Computed values

r²SCAN gives LaAuInGa2 (No. 44) a V/N of 22.1 Å³ per atom.
MACE-MPA-0 (machine-learned potential) predicts that NpAlGa (P6/mmm) (2 + 2 superlattice) has a V/N of 18.9 Å³ per atom.
HSE06 gives HfTiNb4 (No. 38) (1:1 superlattice) a V/N of 18.5 Å³ per atom.
GGA-PBEsol gives AgAu (Pmma) (3 + 3 superlattice) a V/N of 16.8 Å³ per atom.